DFT results

MgZnSe2 (space group P-4m2), Ag on Mg's site, an ordered alloy by DD-RSH-CAM (remark: a lower state may be missing; a further charge may be stable; this method missed its lab check) -> lowest thermodynamically stable charge state -1 e
MgZn7Se8 (space group F-43m), Sb on Mg's site, an ordered alloy by hybrid DFT (HSE06) -> lowest thermodynamically stable charge state 0.00 e
MgZn3Se4 (space group P-43m), interstitial Ti, an ordered alloy by r2SCAN with HSE06 band edges (remark: a lower state may be missing; a further charge may be stable) -> lowest thermodynamically stable charge state 0.00 e
zincblende aluminum phosphide, Pd on the Al site by r2SCAN with HSE06 band edges (remark: a charge may not be stable) -> lowest thermodynamically stable charge state -2 e
Al4Sb3As (space group #215), H on the Sb site, chemically ordered alloy by hybrid DFT (HSE06) (remark: a charge may not be stable; a further charge may be stable) -> lowest thermodynamically stable charge state -2 e
orthorhombic antimony triselenide, As at an interstitial site by DD-RSH-CAM (remark: a lower state may be missing; a charge may not be stable; a further charge may be stable; this method missed its lab check) -> lowest thermodynamically stable charge state -3 e
hafnia (space group #137), C at an interstitial site by DD-RSH-CAM (remark: a lower state may be missing; this method missed its lab check) -> lowest thermodynamically stable charge state -2 e
Al7BN8 (space group #8), Nb on the Al site, ordered-alloy cell, site 4b, N coordination number 4, mean interatomic distance to these N atoms 1.90 Å by DD-RSH-CAM (remark: a charge may not be stable; the carriers may be the host's own) -> lowest thermodynamically stable charge state -4 e
GaAl3P4 (space group #215), Cu on the Al site, chemically ordered alloy by hybrid DFT (HSE06) (remark: this method missed its lab check) -> lowest thermodynamically stable charge state -2 e
alpha-gallium(III) oxide (space group #167), Mn at an interstitial site by DD-RSH-CAM (remark: a lower state may be missing; a further charge may be stable; this method missed its lab check) -> lowest thermodynamically stable charge state 0.00 e
HfZrO4 (space group P-1), interstitial Ti, an ordered alloy by r2SCAN with HSE06 band edges (remark: a lower state may be missing; a charge may not be stable; the carriers may be the host's own) -> lowest thermodynamically stable charge state -2 e
InAlP2 (space group P-4m2), interstitial W by r2SCAN with HSE06 band edges (remark: a lower state may be missing) -> lowest thermodynamically stable charge state 0.00 e
Bi3SbTe6 (space group #166), Sn on the Te site, ordered alloy, 3-fold Bi-coordinated 6c site, mean host bond length 3.07 Å by hybrid DFT (HSE06) (remark: a further charge may be stable; this method missed its lab check) -> lowest thermodynamically stable charge state -2 e
HfSiO4 (space group I41/amd), Ni on Si's site by hybrid DFT (HSE06) (remark: a lower state may be missing; this method missed its lab check) -> lowest thermodynamically stable charge state -3 e
beta-silicon nitride (space group #176), B at an interstitial site by DD-RSH-CAM (remark: a lower state may be missing; the carriers may be the host's own; a charge may not be stable; this method missed its lab check) -> lowest thermodynamically stable charge state -5 e
α-aluminium fluoride, C on the Al site by hybrid DFT (HSE06) (remark: a charge may not be stable; this method missed its lab check) -> lowest thermodynamically stable charge state -5 e
YAG (YAG) (space group #230), Sc on the Y site by r2SCAN with HSE06 band edges (remark: the carriers may be the host's own; a charge may not be stable) -> lowest thermodynamically stable charge state -1 e
cubic dysprosia, Nb on the Dy site, Wyckoff 8a site, 6-fold coordinated by O, mean neighbour distance 2.28 Å by DD-RSH-CAM (remark: a charge may not be stable) -> lowest thermodynamically stable charge state -2 e
zirconium silicate (space group #141), Ni at an interstitial site by hybrid DFT (HSE06) (remark: a lower state may be missing; the carriers may be the host's own; a charge may not be stable; this method missed its lab check) -> lowest thermodynamically stable charge state -2 e
tetragonal BaTiO3 (space group P4mm), Ca on Ba's site by DD-RSH-CAM (remark: the perfect host is probably unstable at 0 K) -> lowest thermodynamically stable charge state 0.00 e
Mg3CdTe4 (space group #215), Sn on the Mg site, chemically ordered alloy by DD-RSH-CAM (remark: a charge may not be stable) -> lowest thermodynamically stable charge state -2 e
Al8SbAs7 (space group #216), Re on the Al site, site 16e of an ordered alloy, neighbours 3×As and 1×Sb, ⟨d⟩ = 2.49 Å by r2SCAN with HSE06 band edges -> lowest thermodynamically stable charge state 0.00 e